Crystal, Symmetry, System, Functional, Remark, Formation energy [eV]
FeSi-type PtAl, -, "neutral Al_Pt defect, 32-atom cell, Pt-rich", GGA-PBE, doubtful: it includes the strain energy of another functional's geometry, 4.00
ordered HfSn0.5Si0.5O4, Cmm2, "neutral v_O defect (site 4 of 4), 24-atom cell, from the pure elements", GGA-PBE, -, 3.80
ordered MnS0.5Se0.5, R-3m, "neutral v_S defect, 28-atom cell, from the pure elements", MACE-MPA-0 (machine-learned potential), -, 2.81
CuIrBeLi, F-43m, "neutral Be_Ir defect, 32-atom cell, from the pure elements", r²SCAN, -, 1.24
ordered Ta0.5Nb0.5N, Pmm2, "neutral v_N defect (next to 2 Nb and 4 Ta), 32-atom cell, from the pure elements", GGA-PBE, -, 4.53
WMoS4, Pm, "neutral W-on-Mo antisite, 36-atom cell, from the pure elements", LDA, doubtful: it includes the strain energy of another functional's geometry, 0.19
RuO2, Pa-3, "neutral Ru vacancy, 24-atom cell, O-rich", GGA-PBE, doubtful: it includes the strain energy of another functional's geometry, 0.88
ordered NiGe0.5Si0.5, P21/m, "neutral Ni_Ge defect, 32-atom cell, from the pure elements", PW91, doubtful: it includes the strain energy of another functional's geometry, 1.08
ordered HfS0.5SeTe0.5, P3m1, "neutral v_Se defect (site 1 of 2), 24-atom cell, from the pure elements", GGA-PBE, doubtful: it includes the strain energy of another functional's geometry, 3.62
AgNi7, Fm-3m, "neutral v_Ni defect (next to 2 Ag and 10 Ni), 32-atom cell, Ni-rich", PET-OMat-S (machine-learned potential), -, 1.24
ordered Cs0.25K0.75I0.25Br0.75, Pm-3m, "neutral v_Cs defect, 32-atom cell, from the pure elements", PET-OMat-S (machine-learned potential), -, 3.14
ordered Sn0.5Ge0.25Si0.25O2, Cmmm, "neutral v_O defect (next to 1 Si), 24-atom cell, from the pure elements", MACE-MPA-0 (machine-learned potential), -, 3.90
graphite (C), P63/mmc, "neutral C vacancy (site 2 of 2), 36-atom cell, from the pure elements", GGA-PBE, doubtful: it includes the strain energy of another functional's geometry, 7.80
ordered Si0.5Ge2.5N4, Pm, "neutral v_Ge defect (site 4 of 5), 28-atom cell, from the pure elements", GGA-PBEsol, -, 9.56
ordered Hf0.5Ti0.5C, R-3m, "neutral v_C defect, 28-atom cell, from the pure elements", GGA-PBE, -, 0.90
Ni2LaP2, I4/mmm, "neutral v_La defect, 25-atom cell, from the pure elements", rSCAN, doubtful: it includes the strain energy of another functional's geometry, 4.63